{"formula": "AlB2N3", "sg": "P63mc", "case": "-1% biaxial strain in the (0001) plane", "xc": "DFT-PBEsol", "lowest optical-branch frequency at the BZ center (negative for an imaginary mode) [cm-1]": 117.5, "lattice thermal conductivity at 300 K, averaged over x, y and z [W/mK]": 133.5, "basal-plane (⊥ c) lattice thermal conductivity at T = 300 K [W/mK]": 160.5, "κL along the c axis at 300 K [W/mK]": 79.35, "κl,avg (300 K, no isotope scattering) [W/mK]": 143.6}
{"formula": "RbNbO3 (rubidium niobium oxide)", "sg": "R3m", "xc": "DFT-PBEsol", "lowest optical-branch frequency at the BZ center (negative for an imaginary mode) [cm-1]": 159.7, "mean high-frequency relative permittivity": 5.340, "static refractive index n(0) averaged over directions": 2.311, "optical birefringence (extraordinary minus ordinary)": -0.125}
{"formula": "NiAlGe (nickel aluminum germanide)", "sg": "F-43m", "case": "external pressure of 12 GPa", "xc": "DFT (LDA)", "lowest optical-branch frequency at the BZ center (negative for an imaginary mode) [cm-1]": 245.5}
{"formula": "Co", "sg": "Pm-3n", "xc": "HSE12", "remark": "doubtful: the run may have ended in a false, metastable or unconverged electronic or spin state", "lowest optical-branch frequency at the BZ center (negative for an imaginary mode) [cm-1]": -567.3}
{"formula": "Ta2NbRu intermetallic", "sg": "P4/mmm", "xc": "DFT-HSE06", "lowest optical-branch frequency at the BZ center (negative for an imaginary mode) [cm-1]": 124.0}
{"formula": "SrRhAs (strontium rhodium arsenide)", "sg": "P63/mmc", "xc": "GAM", "lowest optical-branch frequency at the BZ center (negative for an imaginary mode) [cm-1]": 52.45}
{"formula": "B3GaSb4", "sg": "P3m1", "xc": "DFT-PBEsol", "lowest optical-branch frequency at the BZ center (negative for an imaginary mode) [cm-1]": 43.34}
{"formula": "CaMg7O8 (calcium magnesium oxide)", "sg": "P3m1", "xc": "DFT-r2SCAN", "lowest optical-branch frequency at the BZ center (negative for an imaginary mode) [cm-1]": 130.2, "mean high-frequency relative permittivity": 2.892, "static refractive index n(0) averaged over directions": 1.701, "optical birefringence (extraordinary minus ordinary)": 0.016}